According to HSE06 on r²SCAN geometries, a Ga atom (bonded to 4 O at 1.81 to 1.90 Å) in amorphous oxide with a metal composition of In:Ga:Zn = 2:3:1 (non-defective cell, melt-quench realization 8) (remark: such values missed their lab check; a learned potential made the glass) has a ⁷¹Ga QCC (C_Q) of -21.0 MHz.
At the r²SCAN level, a Ga atom (bonded to 4 O; 3.30 Å from the defect) at an O vacancy (charge 0; the missing O was bonded to 1 In and 2 Ga; nearest metals Ga at 1.6 Å, Ga at 2.1 Å, In at 2.2 Å, Ga at 3.0 Å and Ga at 3.3 Å) in non-crystalline In-Ga oxide of metal composition In:Ga = 1:5 (remark: such values missed their lab check; a learned potential made the glass) shows a ⁷¹Ga QCC (C_Q) of 17.2 MHz and an asymmetry parameter η of the electric field gradient tensor of 0.47.
At the r²SCAN level, a Ga atom (bonded to 4 O; 3.32 Å from the defect) at interstitial H (charge -1; as H on metal; nearest metals In at 1.8 Å, Zn at 2.7 Å, In at 2.9 Å, In at 3.3 Å and Ga at 3.3 Å) in amorphous In-Ga-Zn oxide (In:Ga:Zn = 10:1:1) (remark: such values missed their lab check; a learned potential made the glass; the structure isn't a minimum in HSE06; usually not the lowest form at this charge) shows a ⁷¹Ga QCC (C_Q) of 12.9 MHz and an asymmetry parameter η of the electric field gradient tensor of 0.19.
At the HSE06 on r²SCAN geometries level, a Ga atom (bonded to 5 O at 1.86 to 2.02 Å) in non-crystalline In-Ga oxide of metal composition In:Ga = 1:2 (non-defective cell, melt-quench realization 3) (remark: such values missed their lab check; a learned potential made the glass) shows a ⁷¹Ga QCC (C_Q) of 27.1 MHz.
According to r²SCAN, a Ga atom (bonded to 4 O; 3.95 Å from the defect) at interstitial H (charge +1; as a hydroxyl; nearest metals Ga at 2.4 Å, In at 2.6 Å, In at 2.7 Å, In at 3.4 Å and In at 3.6 Å) in non-crystalline In-Ga oxide of metal composition In:Ga = 3:1 (remark: such values missed their lab check; a learned potential made the glass; the sign means little, as η is near 1) has a ⁷¹Ga QCC (C_Q) of -19.1 MHz and an asymmetry parameter η of the electric field gradient tensor of 0.97.
According to LAK on r²SCAN geometries, a Ga atom (bonded to 5 O; 2.99 Å from the defect) at interstitial H (charge -1; as a hydroxyl; nearest metals In at 2.6 Å, In at 2.6 Å, Ga at 2.7 Å, Ga at 2.8 Å and Ga at 3.0 Å) in amorphous oxide with a metal composition of In:Ga:Zn = 1:2:1 (remark: such values missed their lab check; a learned potential made the glass; metals trap two of the electrons, and in HSE06 such forms are almost never as stable as charge +1; includes a lasting rearrangement of the glass) has a ⁷¹Ga QCC (C_Q) of 4.8 MHz.
At the r²SCAN level, a Ga atom (bonded to 4 O; 2.87 Å from the defect) at an O vacancy holding two H (charge +2; as one H on metal and a hydroxyl; the missing O was bonded to 2 Ga and 1 Zn; nearest metals Ga at 1.8 Å, Ga at 2.1 Å, Zn at 2.5 Å, Ga at 2.9 Å and Ga at 3.1 Å) in non-crystalline Ga-Zn oxide of metal composition Ga:Zn = 5:1 (remark: such values missed their lab check; a learned potential made the glass) shows a ⁷¹Ga QCC (C_Q) of 12.9 MHz and an asymmetry parameter η of the electric field gradient tensor of 0.47.
At the LAK on r²SCAN geometries level, a Ga atom (bonded to 4 O; 2.84 Å from the defect) at an O vacancy (charge +2; the missing O was bonded to 2 Ga and 2 Zn; nearest metals Ga at 2.0 Å, Zn at 2.4 Å, Ga at 2.8 Å, Zn at 2.9 Å and Zn at 3.3 Å) in amorphous oxide with a metal composition of In:Ga:Zn = 1:4:1 (remark: such values missed their lab check; a learned potential made the glass) shows a ⁷¹Ga QCC (C_Q) of 27.7 MHz.
At the HSE06 on r²SCAN geometries level, a Ga atom (bonded to 5 O at 1.83 to 2.13 Å) in non-crystalline Ga-Zn oxide of metal composition Ga:Zn = 2:1 (non-defective cell, melt-quench realization 7) (remark: such values missed their lab check; a learned potential made the glass) shows a ⁷¹Ga QCC (C_Q) of 25.7 MHz.
At the LAK on r²SCAN geometries level, a Ga atom (bonded to 4 O; 3.90 Å from the defect) at an O vacancy with one H 3.0 Å away (charge -1; as H on metal; the missing O was bonded to 3 Ga; the metals nearest to the vacant site are Ga at 1.0 Å, Ga at 1.8 Å, Ga at 2.5 Å, Ga at 3.0 Å and Ga at 3.2 Å) in glassy Ga$_2$O$_3$ (remark: such values missed their lab check; a learned potential made the glass; metals trap two of the electrons; includes a lasting rearrangement of the glass; the sign means little, as η is near 1) shows a ⁷¹Ga QCC (C_Q) of -12.0 MHz.
At the LAK on r²SCAN geometries level, a Ga atom (bonded to 4 O; 3.44 Å from the defect) at an O vacancy holding one H (charge -1; as H on metal; the missing O was bonded to 4 In; nearest metals In at 1.8 Å, In at 2.1 Å, In at 2.5 Å, In at 2.5 Å and Ga at 3.4 Å) in amorphous oxide with a metal composition of In:Ga:Zn = 4:1:1 (remark: such values missed their lab check; a learned potential made the glass; it may ionize in a larger cell; metals trap two of the electrons, and in HSE06 such forms are almost never as stable as charge +1) shows a ⁷¹Ga QCC (C_Q) of 10.7 MHz.
According to HSE06 on r²SCAN geometries, a Ga atom (with a share of the trapped electrons; neighbours O at 1.90, 1.92 and 1.96 Å; nearest metal Zn at 2.43 Å; 3.41 Å from the defect) at interstitial H (charge -1; as a hydroxyl; nearest metals Ga at 2.5 Å, Zn at 2.5 Å, In at 3.0 Å, In at 3.0 Å and Ga at 3.0 Å) in amorphous oxide with a metal composition of In:Ga:Zn = 1:3:6 (remark: such values missed their lab check; a learned potential made the glass; it may ionize in a larger cell; metals trap two of the electrons, and in HSE06 such forms are almost never as stable as charge +1; the sign means little, as η is near 1) has a ⁷¹Ga QCC (C_Q) of 18.7 MHz and an asymmetry parameter η of the electric field gradient tensor of 0.96.
According to LAK on r²SCAN geometries, a Ga atom (bonded to 5 O; to 4 O without the defect; 3.44 Å from the defect) at interstitial H (charge -1; as a hydroxyl; nearest metals Zn at 2.4 Å, Zn at 2.5 Å, Zn at 2.6 Å, Zn at 2.6 Å and Ga at 3.2 Å) in non-crystalline Ga-Zn oxide of metal composition Ga:Zn = 1:2 (remark: such values missed their lab check; a learned potential made the glass; metals trap two of the electrons, and in HSE06 such forms are almost never as stable as charge +1; includes a lasting rearrangement of the glass) has a ⁷¹Ga QCC (C_Q) of 16.6 MHz.
According to r²SCAN, a Ga atom (bonded to 4 O and 1 H; to 4 O without the defect; 1.86 Å from the defect) at an O vacancy with one H 2.9 Å away (charge -1; as H on metal; the missing O was bonded to 2 Ga and 1 Zn; the metals nearest to the vacant site are In at 2.1 Å, In at 2.1 Å, Zn at 2.2 Å, Zn at 3.3 Å and Ga at 3.4 Å) in amorphous oxide with a metal composition of In:Ga:Zn = 2:1:2 (remark: such values missed their lab check; a learned potential made the glass; it may ionize in a larger cell; metals trap two of the electrons, and in HSE06 such forms are almost never as stable as charge +1; includes a lasting rearrangement of the glass) has a ⁷¹Ga QCC (C_Q) of -20.5 MHz and an asymmetry parameter η of the electric field gradient tensor of 0.10.
At the LAK on r²SCAN geometries level, a Ga atom (bonded to 4 O; to 5 O without the defect; 3.37 Å from the defect) at interstitial H (charge -1; as a hydroxyl; nearest metals Zn at 2.3 Å, In at 2.6 Å, Ga at 2.8 Å, In at 2.9 Å and Zn at 3.0 Å) in amorphous oxide with a metal composition of In:Ga:Zn = 5:1:3 (remark: such values missed their lab check; a learned potential made the glass; it may ionize in a larger cell; metals trap two of the electrons, and in HSE06 such forms are almost never as stable as charge +1) shows a ⁷¹Ga QCC (C_Q) of 15.1 MHz.
According to LAK on r²SCAN geometries, a Ga atom (bonded to 4 O; 3.91 Å from the defect) at interstitial H (charge +1; as a hydroxyl; nearest metals Zn at 2.2 Å, Zn at 2.4 Å, In at 2.6 Å, Zn at 2.6 Å and Ga at 2.9 Å) in amorphous In-Ga-Zn oxide (In:Ga:Zn = 1:3:2) (remark: such values missed their lab check; a learned potential made the glass) has a ⁷¹Ga QCC (C_Q) of -28.0 MHz.
According to LAK on r²SCAN geometries, a Ga atom (bonded to 4 O; to 5 O without the defect; 2.90 Å from the defect) at interstitial H (charge +1; as a hydroxyl; nearest metals Ga at 2.5 Å, In at 2.6 Å, In at 2.7 Å, In at 2.8 Å and In at 2.8 Å) in amorphous oxide with a metal composition of In:Ga:Zn = 3:2:1 (remark: such values missed their lab check; a learned potential made the glass) has a ⁷¹Ga QCC (C_Q) of -27.1 MHz.
At the HSE06 on r²SCAN geometries level, a Ga atom (bonded to 5 O at 1.89 to 2.00 Å) in amorphous In-Ga oxide (In:Ga = 2:1) (defect-free, quenched sample 3) (remark: such values missed their lab check; a learned potential made the glass) shows a ⁷¹Ga QCC (C_Q) of 15.5 MHz.
At the HSE06 on r²SCAN geometries level, a Ga atom (bonded to 5 O at 1.85 to 2.09 Å) in non-crystalline In-Ga oxide of metal composition In:Ga = 1:1 (non-defective cell, melt-quench realization 6) (remark: such values missed their lab check; a learned potential made the glass) shows a ⁷¹Ga QCC (C_Q) of -17.2 MHz.
According to r²SCAN, a Ga atom (bonded to 4 O; 2.33 Å from the defect) at an O vacancy holding two H (charge +2; as one H on metal and a hydroxyl; the missing O was bonded to 1 Ga and 3 Zn; nearest metals Zn at 1.9 Å, Zn at 2.0 Å, Zn at 2.3 Å, Ga at 3.1 Å and Zn at 3.4 Å) in amorphous oxide with a metal composition of In:Ga:Zn = 2:1:3 (remark: such values missed their lab check; a learned potential made the glass) has a ⁷¹Ga QCC (C_Q) of -19.6 MHz and an asymmetry parameter η of the electric field gradient tensor of 0.50.
At the r²SCAN level, a Ga atom (bonded to 4 O at 1.81 to 1.90 Å) (the lower in coupling of 2 such) in amorphous In-Ga-Zn oxide (In:Ga:Zn = 3:1:1) (defect-free, quenched sample 6) (remark: such values missed their lab check; a learned potential made the glass) shows a ⁷¹Ga QCC (C_Q) of -21.8 MHz and an asymmetry parameter η of the electric field gradient tensor of 0.40.
According to HSE06 on r²SCAN geometries, a Ga atom (bonded to 4 O at 1.79 to 1.93 Å) in non-crystalline Ga-Zn oxide of metal composition Ga:Zn = 1:1 (non-defective cell, melt-quench realization 4) (remark: such values missed their lab check; a learned potential made the glass) has a ⁷¹Ga QCC (C_Q) of -26.7 MHz.